h-BN on monolayer WSe2, mean line of the regular N atoms inside the h-BN in a stack by HSE06 ΔSCF on HSE06+D3(BJ) geometries (remark: one small model of the interface) -> core-level N 1s binding energy (from the valence band maximum of monolayer WSe2, calibrated to one measured line) 397.33 eV
AsGa (F-43m, #216), ordered Ge-for-Ga substitution (1 per 8 Ga sites), neutral Ga7GeAs8 cell of symmetry F-43m, in tension along [111], other stresses relaxed by RPBE -> true tensile stress (at 1% tensile strain) 0.73 GPa, true tensile stress (at 2.5% tensile strain) 1.95 GPa, true tensile stress (at 5% tensile strain) 3.93 GPa, true tensile stress (at 7.5% tensile strain) 5.74 GPa, true tensile stress (at 10% tensile strain) 7.19 GPa, true tensile stress (at 12.5% tensile strain) 8.21 GPa
gas-phase oxidative addition of H2O to Ru(CO)4 to form RuH(OH)(CO)4 by ωB97M-V//ωB97X-D3(BJ) (remark: this method missed its lab check on activation energies) -> activation enthalpy at 298 K (from separated reactants, singlet path) 72.5 kJ/mol
gas-phase dissociation CH2NMe2 → NMe2 + CH2, parent molecule: dimethylaminomethyl radical by CCSD(T)//ωB97X-D3(BJ) (remark: not checked against measurements) -> bond dissociation energy at 0 K 4.08 eV
gas-phase reaction RhCp(CO)(OH2) → RhCp(OH2) + CO by PBE0-D3(BJ) -> Rh-C distance to the leaving ligand in the reactant 1.812 Å, total Wiberg-Mayer bond order to the leaving ligand 1.23, relaxed force constant of the bond that breaks 364 N/m, Bader charge on the leaving ligand in the reactant -0.27 e, electronic dissociation energy to unrelaxed fragments 253 kJ/mol
Gd-Ta co-doped m-Hf0.5Zr0.5O2 (P21/c), 3.12 cat% Gd and 3.12 cat% Ta, stress-free, one quasi-random Hf15Zr15GdTaO64 cell by hybrid DFT (HSE06) (remark: not checked against measurements; 4f levels left out) -> calculated band gap (counting any defect levels) 5.22 eV
amorphous In-Ga-Zn-O (In:Ga:Zn = 2:1:1), O atom (neighbours Zn at 1.90 Å (which has 4 O), Zn at 1.96 Å (4 O), In at 2.15 Å (5 O), In at 2.51 Å (6 O); 2.7 Å from the defect) at an O vacancy holding one H (charge +1; as H on metal; the missing O was bonded to 3 In and 1 Zn; nearest metals In at 1.9 Å, In at 2.5 Å, Zn at 2.6 Å, In at 2.7 Å and In at 3.3 Å) by LAK on r2SCAN geometries (remark: such values missed their lab check; a learned potential made the glass; includes a lasting rearrangement of the glass) -> quadrupole coupling C_Q of ¹⁷O -1.22 MHz, field-gradient asymmetry η 0.48
amorphous oxide of In and Ga in the atomic ratio 3:1, O atom (neighbours In at 2.12 Å (which has 5 O), In at 2.15 Å (6 O), In at 2.31 Å (5 O), In at 2.33 Å (5 O); 2.76 Å from the defect) at an O vacancy holding one H (charge +1; as H on metal; the missing O was bonded to 3 In and 1 Ga; nearest metals In at 2.0 Å, In at 2.2 Å, In at 2.3 Å, Ga at 2.9 Å and In at 3.7 Å) by LAK on r2SCAN geometries (remark: such values missed their lab check; a learned potential made the glass) -> quadrupole coupling C_Q of ¹⁷O 2.47 MHz, field-gradient asymmetry η 0.71
a-HfO2 (6.7 OH/nm²), reaction PH2(tBu) → C4H10P* + H* (by P-H scission, with the H going to the surface's O; PH2(tBu) = (tert-butyl)phosphine), 1.19 nm² cell by HSE06-D3(BJ)//r2SCAN+rVV10 (remark: r2SCAN+rVV10 missed its lab check on barriers; one patch of a glass that a learned potential made; other bonds change too) -> activation barrier (from the adsorbed state) 1.09 eV, transition-state energy (relative to the separated reactants) -0.13 eV
one Sn atom on free-standing graphene with a six-atom hole (one ring) whose 6 rim atoms are replaced by O by HSE06+rVV10 on r2SCAN+rVV10 geometries (remark: the same calculation in r2SCAN+rVV10 missed its lab check) -> binding energy (at its deepest site, against the free atom, positive if bound) 0.54 eV, energy relative to an adatom on the pristine sheet (at its deepest site) -0.09 eV
gaseous Mo(NMe2)4, name: tetrakis(dimethylamido)molybdenum by ωB97X-D3(BJ) -> Hirshfeld charge on the Mo atom 0.64 e, Hirshfeld charge on each dimethylamido ligand -0.16 e
Ru(0001) slab with an ordered (2×2) overlayer of O adatoms in threefold hcp positions (¼ monolayer), F atom (in C4F5; bonded to C, and to Ru of the surface) of reacted hexafluorobutadiene (split into F (on Ru) and C4F5 (on O and Ru)), coverage 0.99 per nm² by RPBE ΔSCF on r2SCAN+rVV10 geometries (remark: its lab check passed, but had no case like this; other products may be lower) -> core-level F 1s binding energy (from the Fermi level, calibrated to one measured line) 685.34 eV
zinc-blende GeSi, Au substituting for Ge, ordered model, charge -1, no free-carrier scattering, 1e20 defects/cm³, 300 K, relaxation-time approximation by HSE06 (partly with r2SCAN force constants) + T-matrix and Boltzmann transport (remark: the same calculation in r2SCAN missed its lab check on dopants that give free carriers; rough, as its electronic state depends on the k-points; the real, disordered material conducts heat much less well; the force constants are rough) -> phonon frequency (below which 50% of the heat is carried) 2.1 THz, phonon mean free path (below which 50% of the heat is carried) 71 nm
CH3OH* + Cl* -> CH3O* + HCl* on Mo (110) by harmonic transition-state theory on rev-vdW-DF2 (remark: this method missed its lab check on barriers; probably too high; no saddle, and the path may rise further) -> log10 of the forward rate constant in s⁻¹ (200 °C, per site at unit coverages) 1.2, log10 of the forward rate constant in s⁻¹ (300 °C, per site at unit coverages) 3.4, log10 of the forward rate constant in s⁻¹ (400 °C, per site at unit coverages) 5.0, log10 of the backward rate constant in s⁻¹ (300 °C, per site at unit coverages) 9.8
reaction CoCp2(g) + 2 Al(CH3)2Cl(g) + 6 H2(g) → CoAl(s) + Al(CH3)Cl2(g) + 2 CH3CHCH2(g) + 2 C2H4(g) + CH3(g) + 2 CH4(g) by ωB97M-V with measured sublimation enthalpies and rev-vdW-DF2's formation energy of the solid (remark: this method missed its lab check) -> reaction enthalpy at 298 K -2.55 eV
Cl-passivated Si(001)-(2×1) with one C atom immediately below the reaction site, reaction H(g) + Cl* → HCl(g) (abstraction by a radical) at a surface Si atom, 2.36 nm² cell by r2SCAN+rVV10 (remark: not checked against measurements) -> adsorption energy before reaction (negative if bound) -0.07 eV, reaction energy (from the separated reactants to the separated products) -0.37 eV, reaction energy (from the separated reactants to the adsorbed products, before desorption) -0.59 eV, desorption energy of the gaseous product 0.22 eV
exchange reaction SiBr4(g) + Si2H6(g) → SiHBr3(g) + SiH3SiH2Br(g) by ωB97M-V//ωB97X-D3(BJ) (remark: not checked against measurements) -> reaction enthalpy at 298 K -4.8 kJ/mol, Gibbs energy of reaction at 100 °C and 1 bar -16.7 kJ/mol, Gibbs energy of reaction at 200 °C and 1 bar -19.9 kJ/mol, Gibbs energy of reaction at 300 °C and 1 bar -23.1 kJ/mol, Gibbs energy of reaction at 400 °C and 1 bar -26.3 kJ/mol
SiO2/Si(001), Si dangling bond (backed by three Si, a model of the Pb1 centre) with B in place of the Si near the interface, 0.7 Å into the Si from interface 2 by hybrid DFT (HSE06) (remark: one site in one model; this method missed its lab check) -> isotropic B-11 hyperfine coupling of the atom with the most spin (charge state -1) 49.4 MHz
amorphous In-Ga-Zn oxide (In:Ga:Zn = 2:1:2), Zn atom (bonded to 5 O; 3.47 Å from the defect) at an O vacancy holding one H (charge +1; as H on metal; the missing O was bonded to 1 In, 1 Ga and 1 Zn; nearest metals Ga at 1.6 Å, Zn at 2.0 Å, In at 2.4 Å, Zn at 3.5 Å and Zn at 3.7 Å) by DFT (r2SCAN) (remark: not checked against measurements; a learned potential made the glass; without the cell's charged background, about 0.2 eV higher per unit of positive charge; with the core hole its sign may differ) -> initial-state Zn 1s binding-energy shift (relative to its element's mean in the defect-free film) -0.05 eV, initial-state Zn 1s binding-energy shift (relative to the same atom without the defect) -0.02 eV
alpha-MoSi2, Li substituting for Mo by RPBE (remark: not checked against measurements) -> lowest principal value of the elastic dipole (positive if it expands the crystal) 1.6 eV, middle principal value of the elastic dipole (positive if it expands the crystal) 1.6 eV, highest principal value of the elastic dipole (positive if it expands the crystal) 1.8 eV
α-Al2O3, K substituting for Al, charge -2, K relaxed off the site by DFT (PBEsol) -> distance from K to O (the 3 nearest O among the neighbors of K and of its starting site) 2.14 Å, stretching force constant between K and O (the 3 nearest O among the neighbors of K and of its starting site) 11.8 eV/Å², distance from K to O (the 4th to 6th nearest O among the neighbors of K and of its starting site) 2.47 Å, stretching force constant between K and O (the 4th to 6th nearest O among the neighbors of K and of its starting site) 2.5 eV/Å²
gas-phase oxidative addition of HCl to IrH(CO)3 to form IrH2Cl(CO)3 by r2SCAN-D4//ωB97X-D3(BJ) (remark: the same calculation in ωB97M-V missed its lab check on transition metals' reaction enthalpies) -> reaction enthalpy at 298 K -83.7 kJ/mol
pristine Rh(111), Cl atom (in ClIn; bonded to In) of reacted InCl3 (split into ClIn (on Rh) and 2 × Cl (on Rh)), coverage 1.01 per nm² by r2SCAN+rVV10 (remark: other products may be lower) -> bond length Cl-In 2.31 Å, height above the adsorbate-free surface's top heavy atom 4.5 Å
gas-phase oxidative addition of SiH4 to Ni(CO)3 to form NiH(SiH3)(CO)3 by ωB97X-D3(BJ) (remark: a species has a lower, rearranged form) -> reaction entropy at 298 K and 1 bar -143.5 J/(mol K), zero-point contribution to the reaction enthalpy 6.5 kJ/mol